First-principles data

According to r2SCAN, Au1 P1 Sr2 [R3m] (remark: doubtful) has a lattice contribution to the c-axis thermal conductivity at 300 K of 0.928 W/(m·K). According to r2SCAN, ordered In0.4Al0.6P0.6As0.4 [R3m] (remark: doubtful: two programs disagree under PBEsol) has a lattice contribution to the c-axis thermal conductivity at 300 K of 11.79 W/(m·K). At the r2SCAN level, ordered In0.25Ga0.75P0.5As0.5 [R3m] (remark: doubtful) shows a lattice contribution to the c-axis thermal conductivity at 300 K of 14.92 W/(m·K). At the PBEsol level, Pb3S2Te [P-3m1] (remark: doubtful) shows a lattice contribution to the c-axis thermal conductivity at 300 K of 1.002 W/(m·K). According to PBEsol, InGa4AlAs6 [P3m1] (remark: doubtful) has a lattice contribution to the c-axis thermal conductivity at 300 K of 10.79 W/(m·K). At the r2SCAN level, ordered Ga0.6Al0.4Sb [R3m] (remark: doubtful: two programs disagree under PBEsol) shows a lattice contribution to the c-axis thermal conductivity at 300 K of 30.47 W/(m·K). At the r2SCAN level, CdCN2 [R-3m] (remark: doubtful) shows a lattice contribution to the c-axis thermal conductivity at 300 K of 9.224 W/(m·K). At the r2SCAN level, In3Al2PAs4 [R3m] (remark: doubtful: two programs disagree under PBEsol) shows a lattice contribution to the c-axis thermal conductivity at 300 K of 13.78 W/(m·K).